DFT (r2SCAN) predicts that V3O6H in Cm has a largest atomic moment of 1.24 μB, a magnetisation of 0.52 T, a size of the spin polarisation at Fermi level of 100 % and a lead of parallel spins over the best other order of 79 meV per magnetic atom.

hybrid DFT (HSE06) gives LiB2O2N in I-4m2 a calculated band gap of 6.8 eV.

r2SCAN0 gives Cs3LaCl6 in R3 a calculated least direct gap of 7.59 eV, a density of 2.95 g/cm³ and an energy above competing phases of 32 meV/atom.

DFT-PBE gives tantalum(IV) chloride (TaCl4) in Immm a density of 3.39 g/cm³, an energy above competing phases of 17 meV/atom and a cohesive energy of 4.13 eV/atom. Experiment gives TaCl4 (phase not stated) a density of 4.35 g/cm³.

DFT-PBE predicts that LaNi2 in P6/mmm has an energy of formation of -0.3 eV per atom. When LaNi2 (phase not stated) is measured, the formation enthalpy is -59.9 kJ/mol.

r2SCAN+rVV10 predicts that AuCsBrCl2 in I4/mmm has a net moment of 0.0 μB per atom.

r2SCAN+rVV10 predicts that Ba2EuO3 in Cmcm has a density of 7.06 g/cm³, an energy above competing phases of 52 meV/atom, a cohesive energy of 5.44 eV/atom and a states at Fermi level of 0.27 per eV per atom.

DFT (r2SCAN) gives CdCl2-type ZnBr2 in R-3m an energy of formation of -1.0 eV per atom. Experiment gives ZnBr2 (I41/acd) a formation enthalpy of -1.1354 eV/atom (298.15 K).

r2SCAN+U predicts that Tl4Cr8O25 in Cm has a volume of 16 Å³ per atom.

r2SCAN+U gives the francium cobalt oxide Fr5Co2O7 in Cmm2 a density of 5.70 g/cm³ and an energy above competing phases of 122 meV/atom.

r2SCAN+U gives CoF2 in Fm-3m a density of 5.21 g/cm³ and an energy above competing phases of 36 meV/atom. Experiment gives CoF2 (P42/mnm) a density of 4.46 g/cm³ (298 K).

r2SCAN+rVV10 gives molybdenum(IV) chloride (MoCl4) in Cmmm a density of 3.28 g/cm³, an energy above competing phases of 40 meV/atom, a cohesive energy of 3.38 eV/atom and a states at Fermi level of 0.56 per eV per atom. Experimentally, MoCl4 (phase not stated) has a cohesive energy of 3.37 eV per atom (heats of formation). Experimentally, MoCl4 (α, P-31c) has a density of 3.192 g/cm³.

DFT-PBEsol gives orthorhombic lanthanum orthotantalate an energy of formation of -3.3 eV per atom.

hybrid DFT (HSE06) gives the cesium sodium cerium fluoride Cs2NaCeF6 in Fm-3m a largest atomic moment of 0.93 μB, a magnetisation of 0.06 T and a lead of parallel spins over the best other order of 0.0 meV per magnetic atom.

r2SCAN+rVV10 gives the sodium copper manganese oxide NaCuMn2O6 in Cmcm (remark: the magnetic order is undecided) a largest atomic moment of 2.52 μB, a magnetisation of 0.00 T and a lead of parallel spins over the best other order of -80 meV per magnetic atom.

DFT-PBE gives potassium chlorate(V) (KClO3) in P2_13 a density of 2.04 g/cm³, an energy above competing phases of 75 meV/atom and a cohesive energy of 3.06 eV/atom. Experiment gives KClO3 (monoclinic, P21/m) a density of 2.338 g/cm³.

a fit to the RPA's screening (on r2SCAN's bands) predicts that chalcopyrite InGaP2 in I-42d has an inverse range of the screening of 1.21 Å⁻¹.

hybrid DFT (HSE06) predicts that LiNO2 in Imm2 has a calculated least direct gap of 4.36 eV, a density of 2.12 g/cm³ and an energy above competing phases of 133 meV/atom.

r2SCAN+U gives the calcium cobalt oxide CaCoO2 in P-42_1m a density of 4.27 g/cm³ and an energy above competing phases of 91 meV/atom.

DFT-PBE gives FeCs2O2F in C222_1 a volume of 25 Å³ per atom.

r2SCAN+rVV10 gives the lithium nickel phosphide Li2NiP2 in P2_1/c a net moment of 0.0 μB per atom.

r2SCAN+rVV10 predicts that Tl4CsBrF4 in R-3m has a net moment of 0.0 μB per atom.

r2SCAN+rVV10 gives SbAs3TeS5 in P2_1 a density of 4.08 g/cm³, an energy above competing phases of 31 meV/atom and a cohesive energy of 3.14 eV/atom.

DFT-PBE gives the sodium tin arsenide NaSnAs in P6_3mc a volume of 28 Å³ per atom.

DFT (r2SCAN) predicts that the barium iridium boride BaIr4B4 in I4/m (NM calculation) has a volume of 14 Å³ per atom.

r2SCAN+rVV10 predicts that the lithium copper scandium selenide LiCuSc2Se4 in C2/m has a volume of 19 Å³ per atom.

r2SCAN+rVV10 predicts that Ba10Tb6O15I8 in P2/m has a density of 5.48 g/cm³.

PBE force theorem, mean field gives KLaTc2O6 in R32 (transition: Néel) a mean-field Néel temperature by the force theorem of 1066 K.

DFT (r2SCAN) predicts that the Mn-Al compound Mn3Al in Fm-3m has an energy of formation of -0.2 eV per atom.

hybrid DFT (HSE06) predicts that the rubidium silver niobium oxide RbAg2NbO4 in I-42m has a volume of 17 Å³ per atom.

DFT-PBE predicts that Sc7Ni6Sb7 in R3 has a calculated band gap of 0.0 eV.

DFT (r2SCAN) predicts that the Y-Pt-In compound YPt2In in P6_3/mmc has a volume of 20 Å³ per atom.